Computed values

monoclinic Hf2MoWO10 (Cm, monoclinic) by DFT-PBE (remark: doubtful: it includes the strain energy of another functional's geometry) → ΔH_mix relative to HfWO5 (Pm) and HfMoO5 (Pm) 1.320 meV atom⁻¹